LuMnF5 (space group #15); r²SCAN+U; 5d-projected electron count per Lu site in the occupied bands: 1.0; Lu 5d-band center vs. VBM (occupied states): -4.79 eV; 4f-projected electron count per Lu site in the occupied bands: 14; Lu 4f-band center vs. VBM (occupied states): -2.37 eV; 3d-projected electron count per Mn site in the occupied bands: 5.1; Mn 3d-band center vs. VBM (occupied states): -1.74 eV
Th2Ni17-type Lu2Co17; r²SCAN; 5d-projected electron count per Lu site in the occupied bands: 2.5; occupied Lu 5d band centre relative to EF: -3.01 eV; 4f-projected electron count per Lu site in the occupied bands: 14; occupied Lu 4f band centre relative to EF: -4.53 eV; 3d-projected electron count per Co site in the occupied bands: 7.8; occupied Co 3d band centre relative to EF: -2.92 eV
HfFe2Al10 (space group Cmcm); r²SCAN; 5d-projected electron count per Hf site in the occupied bands: 3.2; occupied Hf 5d band centre relative to EF: -2.49 eV; 3d-projected electron count per Fe site in the occupied bands: 7.2; occupied Fe 3d band centre relative to EF: -1.69 eV; 3p-projected electron count per Al site in the occupied bands: 2.2; occupied Al 3p band centre relative to EF: -4.31 eV
C8H6O2N2S4 (space group #2); r²SCAN+rVV10; 2p-projected electron count per N site in the occupied bands: 3.1; N 2p-band center vs. VBM (occupied states): -6.32 eV; 3p-projected electron count per S site in the occupied bands: 4.0; S 3p-band center vs. VBM (occupied states): -2.78 eV
CaLa4Al2 (space group #166); r²SCAN; 5d-projected electron count per La site in the occupied bands: 2.4; occupied La 5d band centre relative to EF: -1.21 eV; 4f-projected electron count per La site in the occupied bands: 0.1; occupied La 4f band centre relative to EF: -0.85 eV; 3p-projected electron count per Al site in the occupied bands: 2.3; occupied Al 3p band centre relative to EF: -1.30 eV
Sc4Co3Ni (space group P4/mmm); r²SCAN; 3d-projected electron count per Sc site in the occupied bands: 2.0; occupied Sc 3d band centre relative to EF: -1.83 eV; 3d-projected electron count per Co site in the occupied bands: 7.9; occupied Co 3d band centre relative to EF: -1.78 eV; 3d-projected electron count per Ni site in the occupied bands: 8.8; occupied Ni 3d band centre relative to EF: -2.25 eV
RhPdGe2 (space group #31); r²SCAN; 4d-projected electron count per Rh site in the occupied bands: 8.4; occupied Rh 4d band centre relative to EF: -2.88 eV; 4d-projected electron count per Pd site in the occupied bands: 9.2; occupied Pd 4d band centre relative to EF: -4.03 eV; 4s-projected electron count per Ge site in the occupied bands: 1.4; occupied Ge 4s band centre relative to EF: -9.07 eV
Fr2KGdF6 (space group #2); r²SCAN; 3p-projected electron count per K site in the occupied bands: 6.0; K 3p-band center vs. VBM (occupied states): -9.68 eV; 5d-projected electron count per Gd site in the occupied bands: 1.0; Gd 5d-band center vs. VBM (occupied states): -2.08 eV; 4f-projected electron count per Gd site in the occupied bands: 7.1; Gd 4f-band center vs. VBM (occupied states): -0.64 eV
Sc2ZrNiAg2Al3 (space group #38); r²SCAN; 4d-projected electron count per Ag site in the occupied bands: 9.7; occupied Ag 4d band centre relative to EF: -5.74 eV; 3p-projected electron count per Al site in the occupied bands: 2.6; occupied Al 3p band centre relative to EF: -2.86 eV
Ga7BN8 (space group Cm); r²SCAN; 4s-projected electron count per Ga site in the occupied bands: 0.7; Ga 4s-band center vs. VBM (occupied states): -7.22 eV; 4p-projected electron count per Ga site in the occupied bands: 0.9; Ga 4p-band center vs. VBM (occupied states): -3.41 eV; 2p-projected electron count per B site in the occupied bands: 1.3; B 2p-band center vs. VBM (occupied states): -4.31 eV
MgTaF6 (space group #2); r²SCAN; 5d-projected electron count per Ta site in the occupied bands: 2.4; Ta 5d-band center vs. VBM (occupied states): -6.14 eV; 2p-projected electron count per F site in the occupied bands: 5.6; F 2p-band center vs. VBM (occupied states): -7.51 eV
K2TlSeS (space group #11); r²SCAN+rVV10; 3p-projected electron count per K site in the occupied bands: 6.0; occupied K 3p band centre relative to EF: -14.43 eV; 6s-projected electron count per Tl site in the occupied bands: 1.5; occupied Tl 6s band centre relative to EF: -5.97 eV; 6p-projected electron count per Tl site in the occupied bands: 1.5; 4p-projected electron count per Se site in the occupied bands: 4.7
Ca3Cu2Al9 (space group Immm); r²SCAN; 3d-projected electron count per Cu site in the occupied bands: 9.7; occupied Cu 3d band centre relative to EF: -3.69 eV; 3p-projected electron count per Al site in the occupied bands: 2.5; occupied Al 3p band centre relative to EF: -2.99 eV
Ti6TaIn5 (space group #65); r²SCAN; 3d-projected electron count per Ti site in the occupied bands: 2.9; occupied Ti 3d band centre relative to EF: -1.38 eV; 5d-projected electron count per Ta site in the occupied bands: 4.1; occupied Ta 5d band centre relative to EF: -1.53 eV; 5s-projected electron count per In site in the occupied bands: 1.1; occupied In 5s band centre relative to EF: -6.29 eV
ScOsH5 (space group #63); r²SCAN; 3d-projected electron count per Sc site in the occupied bands: 1.6; Sc 3d-band center vs. VBM (occupied states): -3.24 eV; 5d-projected electron count per Os site in the occupied bands: 7.2; Os 5d-band center vs. VBM (occupied states): -2.58 eV; 1s-projected electron count per H site in the occupied bands: 1.2; H 1s-band center vs. VBM (occupied states): -5.14 eV
AcRu2Si2 (space group #139); r²SCAN; 3p-projected electron count per Si site in the occupied bands: 2.6; occupied Si 3p band centre relative to EF: -3.34 eV
MgGa2GeO6 (space group #15); r²SCAN; 4s-projected electron count per Ga site in the occupied bands: 0.5; Ga 4s-band center vs. VBM (occupied states): -5.55 eV; 4p-projected electron count per Ga site in the occupied bands: 0.7; Ga 4p-band center vs. VBM (occupied states): -3.47 eV; 4s-projected electron count per Ge site in the occupied bands: 0.6; Ge 4s-band center vs. VBM (occupied states): -7.41 eV
LiCe2HO3 (space group #71); r²SCAN; 5d-projected electron count per Ce site in the occupied bands: 1.3; Ce 5d-band center vs. VBM (occupied states): -5.15 eV; 4f-projected electron count per Ce site in the occupied bands: 1.2; Ce 4f-band center vs. VBM (occupied states): -0.77 eV; 2p-projected electron count per O site in the occupied bands: 4.9; O 2p-band center vs. VBM (occupied states): -4.71 eV
Pd8Bi2As (space group P4/mmm); r²SCAN; 4d-projected electron count per Pd site in the occupied bands: 9.3; occupied Pd 4d band centre relative to EF: -3.01 eV; 6s-projected electron count per Bi site in the occupied bands: 1.7; occupied Bi 6s band centre relative to EF: -11.43 eV; 6p-projected electron count per Bi site in the occupied bands: 3.0; occupied Bi 6p band centre relative to EF: -4.48 eV
KIn2PaCl8 (space group #10); r²SCAN+rVV10; 3p-projected electron count per K site in the occupied bands: 6.0; K 3p-band center vs. VBM (occupied states): -12.94 eV; 5s-projected electron count per In site in the occupied bands: 1.9; In 5s-band center vs. VBM (occupied states): -2.00 eV; 5p-projected electron count per In site in the occupied bands: 0.8; 6d-projected electron count per Pa site in the occupied bands: 2.5
BaPuO2N (space group #123); r²SCAN; 2p-projected electron count per O site in the occupied bands: 4.8; O 2p-band center vs. VBM (occupied states): -3.48 eV; 2p-projected electron count per N site in the occupied bands: 3.8; N 2p-band center vs. VBM (occupied states): -2.58 eV
CaZnV2O6 (space group #2); r²SCAN+U; 3d-projected electron count per Zn site in the occupied bands: 9.9; Zn 3d-band center vs. VBM (occupied states): -6.51 eV; 3d-projected electron count per V site in the occupied bands: 3.0; V 3d-band center vs. VBM (occupied states): -4.21 eV; 2p-projected electron count per O site in the occupied bands: 5.0; O 2p-band center vs. VBM (occupied states): -4.50 eV
La2RhPt3Sn4 (space group #115); r²SCAN; 5d-projected electron count per Pt site in the occupied bands: 9.0; occupied Pt 5d band centre relative to EF: -3.71 eV; 5s-projected electron count per Sn site in the occupied bands: 1.4; occupied Sn 5s band centre relative to EF: -8.02 eV; 5p-projected electron count per Sn site in the occupied bands: 2.7; occupied Sn 5p band centre relative to EF: -3.41 eV
triclinic ruthenium tetraphosphide; r²SCAN; 4d-projected electron count per Ru site in the occupied bands: 7.4; Ru 4d-band center vs. VBM (occupied states): -2.34 eV; 3p-projected electron count per P site in the occupied bands: 3.3; P 3p-band center vs. VBM (occupied states): -4.48 eV
Nb2RhPt (space group #123); r²SCAN; 4d-projected electron count per Nb site in the occupied bands: 4.2; occupied Nb 4d band centre relative to EF: -2.46 eV; 4d-projected electron count per Rh site in the occupied bands: 8.2; occupied Rh 4d band centre relative to EF: -2.91 eV; 5d-projected electron count per Pt site in the occupied bands: 8.8; occupied Pt 5d band centre relative to EF: -4.15 eV
Ni3Pd2Pt (space group P-1); r²SCAN; 3d-projected electron count per Ni site in the occupied bands: 8.7; occupied Ni 3d band centre relative to EF: -2.07 eV; 4d-projected electron count per Pd site in the occupied bands: 9.3; occupied Pd 4d band centre relative to EF: -3.19 eV; 5d-projected electron count per Pt site in the occupied bands: 9.0; occupied Pt 5d band centre relative to EF: -3.64 eV
C8H3NOS2 (space group #14); r²SCAN+rVV10; 2p-projected electron count per C site in the occupied bands: 2.6; C 2p-band center vs. VBM (occupied states): -5.39 eV; 1s-projected electron count per H site in the occupied bands: 0.7; H 1s-band center vs. VBM (occupied states): -6.08 eV; 2p-projected electron count per O site in the occupied bands: 4.5; O 2p-band center vs. VBM (occupied states): -4.18 eV
Ba3GeAs (space group #11); r²SCAN+rVV10; 4s-projected electron count per As site in the occupied bands: 1.8; occupied As 4s band centre relative to EF: -9.82 eV; 4p-projected electron count per As site in the occupied bands: 4.9; occupied As 4p band centre relative to EF: -1.92 eV
KYPo2 (space group #166); r²SCAN+rVV10; 3p-projected electron count per K site in the occupied bands: 6.0; K 3p-band center vs. VBM (occupied states): -14.24 eV; 4d-projected electron count per Y site in the occupied bands: 1.8; Y 4d-band center vs. VBM (occupied states): -2.16 eV; 6p-projected electron count per Po site in the occupied bands: 4.8; Po 6p-band center vs. VBM (occupied states): -1.82 eV
Sr2GeO4 (strontium orthogermanate) (space group #62); r²SCAN; 4s-projected electron count per Ge site in the occupied bands: 0.5; Ge 4s-band center vs. VBM (occupied states): -5.86 eV; 4p-projected electron count per Ge site in the occupied bands: 1.0; Ge 4p-band center vs. VBM (occupied states): -3.11 eV; 2p-projected electron count per O site in the occupied bands: 5.2; O 2p-band center vs. VBM (occupied states): -1.43 eV
In3Ga8Sn (space group #156); r²SCAN; 5s-projected electron count per In site in the occupied bands: 1.3; occupied In 5s band centre relative to EF: -3.98 eV; 5p-projected electron count per In site in the occupied bands: 1.5; occupied In 5p band centre relative to EF: -4.16 eV; 4s-projected electron count per Ga site in the occupied bands: 1.3; occupied Ga 4s band centre relative to EF: -5.29 eV
TlGeRuO6 (space group #149); r²SCAN; 6s-projected electron count per Tl site in the occupied bands: 0.8; Tl 6s-band center vs. VBM (occupied states): -5.90 eV; 6p-projected electron count per Tl site in the occupied bands: 0.7; Tl 6p-band center vs. VBM (occupied states): -4.05 eV; 4s-projected electron count per Ge site in the occupied bands: 0.6; Ge 4s-band center vs. VBM (occupied states): -7.64 eV